Calculated properties

orthorhombic SnPb<sub>3</sub>STe<sub>3</sub> (Pmm2) was studied in optB88-vdW (remark: doubtful), where its reciprocal of the direction-averaged inverse hole effective mass equals 0.162 m_0. double perovskite Cs2AgInF6 (Fm-3m) was studied in DFT (r2SCAN), where its V/N equals 18.6 A^3/atom. Within DFT (LDA), trigonal cadmium selenide (P3<sub>1</sub>21) is found to have an average DOS within approximately ±0.4 eV of the Fermi level of 0.068 states/eV per atom. SrAl2Te4 (P4/nbm) (-1% biaxial strain in the (110) plane) was studied in DFT (PBEsol) (remark: doubtful), where its mean high-frequency relative permittivity equals 8.025 and its long-wavelength index of refraction (isotropic average) equals 2.833.